Calculated properties

compound  space group  case  functional  remark  result
wurtzite gallium mononitride  -  germanium-vacancy pair (Ge_Ga–Va_Ga), μ_tot(q = +1) = 3 μB, μ_tot(q = 0) = 2 μB  HISS  the spin is unsure; such values missed their lab check  vertical emission energy if radiative (electron capture at charge +1) 1.91 eV; vertical photoionization energy (electron release from charge 0) 3.35 eV; vertical emission energy if radiative (hole capture at charge 0) 0.71 eV; vertical photoionization energy (hole release from charge +1) 2.15 eV
restructured clean β-Si3N4(0001) after a surface uptake of 2.7 HF nm⁻²  -  reaction HF(g) → HF(surface, split or whole), 1.50 nm² slab cell  rev-vdW-DF2//r2SCAN+rVV10  not checked against measurements; a rebuilt layer, which a real surface needn't reach; its edge-sharing tetrahedra may be unusually reactive  mean reaction energy (from zero up to this coverage) -3.80 eV; mean reaction energy (from 1.3 per nm² up to this coverage) -3.60 eV
IrCp adsorbed on Ir(100)  -  -  rev-vdW-DF2  -  shortest bond from adsorbate Ir to surface Ir 2.60 Å; longest Ir-C bond length within the adsorbate 2.26 Å; longest C-C bond length within the adsorbate 1.44 Å
3C-carborundum  -  diffusion of interstitial vanadium, path: the lowest for long-range travel, charge +2  HSE06  a change of spin could lower the barrier; not checked against measurements  migration barrier 2.85 eV
Mg-doped t-HfO2 (P42/nmc) with 3.12% cation substitution, 1.56% charge-compensating and 1.56% uncompensated O vacancies per O site  -  fully relaxed, single Hf31MgO62 SQS  r2SCAN+rVV10  the tetragonal cell is distorted, and is tetragonal only on average  volume per cation site 32.86 Å³
cubic ordered Ga0.25Al0.75P  No. 215  sodium interstitial defect (Na_i), chemically ordered alloy  DD-RSH-CAM  a lower state may be missing; this method missed its lab check  highest stable charge 1 e; lowest stable charge 0.00 e
gaseous Al(OEt)  -  name: ethoxoaluminium  G0W0@ωB97X-D3(BJ)//ωB97X-D3(BJ)  not checked against measurements  binding energy of occupied level 8 (counted from the highest, with levels of like energy grouped) 20.6 eV; binding energy of occupied level 9 (counted from the highest, with levels of like energy grouped) 24.1 eV; binding energy of occupied level 10 (counted from the highest, with levels of like energy grouped) 30.4 eV
zinc-blende gallium monoarsenide  -  beryllium-lithium pair (Be_Ga–Li_i), defect charge 0, point group C3v  RPBE at r2SCAN's lattice  may depend on the cell's size and k-points  bond length Be-As (the shortest at the defect) 2.226 Å; bond length Li-Be (at the defect) 2.416 Å
amorphous Ga-Zn oxide (Ga:Zn = 5:1)  -  O atom (bonded to 3 Ga; 3.51 Å from the defect) at interstitial H (charge -1; as H on metal; nearest metals Zn at 1.6 Å, Ga at 1.7 Å, Ga at 3.0 Å, Ga at 3.1 Å and Ga at 3.6 Å)  r2SCAN  such values missed their lab check; a learned potential made the glass; usually not the lowest form at this charge  quadrupole coupling C_Q of ¹⁷O 6.19 MHz; field-gradient asymmetry η 0.45
amorphous In-Zn oxide (In:Zn = 1:3)  -  Zn atom (bonded to 3 O; to 4 O without the defect; 1.87 Å from the defect) at an O vacancy (charge 0; the missing O was bonded to 4 Zn; nearest metals Zn at 1.6 Å, Zn at 1.8 Å, Zn at 1.9 Å, Zn at 2.1 Å and Zn at 3.5 Å)  LAK on r2SCAN geometries  such values missed their lab check; a learned potential made the glass  quadrupole coupling C_Q of ⁶⁷Zn 16.2 MHz
Mo(C6H6)2 on Si-terminated Mo5Si3(110)  -  -  rev-vdW-DF2  -  zero-point energy change on adsorption 0.04 eV; net Bader charge on the adsorbate 0.38 e; work function change on adsorption (one adsorbate per 1.68 nm²) -1.32 eV; highest harmonic wavenumber of the adsorbate 3098 cm-1
hydroxyl-covered (0001) facet of hexagonal-phase La2O3 (10.0 OH/nm²)  -  band of the O-H stretch of OH bonded to three La (3 modes per cell) at the reacting site before the step O-H* + HfCl4 → O-HfCl3* + HCl, 1.2 nm² per periodic cell  rev-vdW-DF2  not checked against measurements; one of several forms of this termination  infrared intensity (per cell, field normal to the surface) 19 km/mol
the product complex of the gas-phase protolysis InCp + HI → InI + CpH  -  singlet  ωB97X-D3(BJ)  -  entropy at 298 K and 1 bar relative to the separated reactants -113.6 J/(mol K); total Hirshfeld charge on the first reactant's atoms 0.27 e
bare Ni(111)  -  ordered monolayer of the thiol C11H22S (R-SH → RS* + ½ H2, R = undec-10-enyl), 3.85 molecules per nm², 1 per cell  rev-vdW-DF2  this kind of calculation missed its lab check  monolayer thickness (from the uncoated surface's top atom to the molecules', not counting H) 10.9 Å
gaseous TeI  -  name: tellurium monoiodide  binary-encounter-Bethe (BEB) theory on G0W0 levels//ωB97X-D3(BJ)  this method missed its lab check  peak total electron-impact ionization cross section 11.5 Å²
hydroxylated monoclinic HfO2(-111) with terminal and bridging OH densities of 2.3 and 2.3 nm⁻² respectively  -  loss peak (mostly the O-H stretch of hydrogen-bonded OH bonded to two Hf) in the infrared difference spectrum (after less before, reacting groups only, field normal to the surface, 20 cm-1 line width) of the step O-H* + SiCl4 → O-SiCl3* + HCl, 1.3 nm² per periodic cell  r2SCAN+rVV10  such values missed their lab check in r2SCAN+rVV10; the product may have lower forms  harmonic wavenumber 3110 cm-1
beta-gallia  No. 12  zinc-lithium pair (Zn_Ga–Li_i), charge +1, spin 1/2, on the Ga site with 4 O at a mean 1.84 Å, about C1 symmetry, nucleus: Ga with 6 O at 1.92 to 2.08 Å, 2.01 Å from the atom with the most spin  r2SCAN on HSE06 geometries  the isotropic part lacks core polarization; in a test radical the isotropic part was over 25% off the all-electron value  isotropic ⁶⁹Ga hyperfine coupling a -50.5 MHz; axial ⁶⁹Ga hyperfine coupling b (A∥ = a + 2b) -0.29 MHz
amorphous InGaZnO_x (In/Ga/Zn molar ratio 10/1/1)  -  O atom (bonded to 2 In and 1 Zn; 3.56 Å from the defect) at an O vacancy (charge 0; the missing O was bonded to 3 In; nearest metals In at 2.1 Å, In at 2.2 Å, In at 2.8 Å, In at 3.6 Å and In at 3.6 Å)  r2SCAN  such values missed their lab check; a learned potential made the glass; it may ionize in a larger cell; includes a lasting rearrangement of the glass  quadrupole coupling C_Q of ¹⁷O 4.78 MHz; field-gradient asymmetry η 0.67
a-In-Ga-Sn-O (In:Ga:Sn = 4:1:1) containing an H_i defect  -  number of atoms: 155, sample index: 5  r2SCAN  a learned potential made the glass; the activation energy is too high, to judge by measurements on In-Ga-Zn oxides  long-range migration barrier from the deepest site (charge +1) 1.47 eV
amorphous InGaZnO_x (In/Ga/Zn molar ratio 1/2/1)  -  Ga atom (with a share of the trapped electrons; neighbours O at 1.89, 1.93 and 1.96 Å; nearest metal Ga at 2.44 Å; 1.55 Å from the defect) at an O vacancy (charge 0; the missing O was bonded to 2 Ga and 1 Zn; nearest metals Ga at 1.6 Å, Ga at 1.9 Å, Zn at 2.6 Å, Ga at 3.0 Å and Ga at 3.1 Å)  LAK on r2SCAN geometries  such values missed their lab check; a learned potential made the glass; the sign means little, as η is near 1  quadrupole coupling C_Q of ⁷¹Ga -22.1 MHz; field-gradient asymmetry η 0.84
orthorhombic zirconium disilicide (ZrSi2)  No. 63  self-supporting film (orientation (001), thickness 1.83 nm), 10-layer slab  PBEsol on rescaled r2SCAN geometries  not checked against measurements  excess energy over the bulk crystal (0 K) 0.190 eV/atom; excess energy per nominal surface area (0 K) 1.69 J/m²
InGaZnO4 (R3m) with Lu on 11.1% of the Zn sites (1.4×10²¹ cm⁻³)  -  crystal with Ga and Zn in separate layers, periodic array of neutral dopants, at the undoped r2SCAN lattice, no spin-orbit coupling  LAK on r2SCAN geometries  the same calculation in HSE06 missed its lab check  Fermi level above the valence band edge 3.451 eV; rise of the absorption edge 1.484 eV; optical effective mass of the electrons 0.468 m_e; unscreened plasma energy 2.00 eV
a-InZnO (In:Zn = 1:2)  -  O atom (bonded to 2 In and 2 Zn; to 2 In and 3 Zn without the defect; 2.90 Å from the defect) at interstitial H (charge +1; as a hydroxyl; nearest metals Zn at 2.5 Å, Zn at 2.6 Å, Zn at 2.6 Å, Zn at 2.7 Å and Zn at 2.9 Å)  LAK on r2SCAN geometries  such values missed their lab check; a learned potential made the glass  quadrupole coupling C_Q of ¹⁷O -2.11 MHz
amorphous InGaZnO_x (In/Ga/Zn molar ratio 2/1/2)  -  Zn atom (neighbours O at 1.92, 1.96, 1.98 and 2.04 Å; nearest metal Ga at 3.25 Å; 3.1 Å from the defect) at interstitial H (charge +1; as a hydroxyl; nearest metals Zn at 2.4 Å, In at 2.7 Å, In at 2.7 Å, In at 2.8 Å and Zn at 2.9 Å)  r2SCAN ΔSCF  not checked against measurements; a learned potential made the glass; without the cell's charged background, about 0.2 eV higher per unit of positive charge  core-level Zn 2p binding-energy shift (relative to its element's mean in the defect-free film) -0.70 eV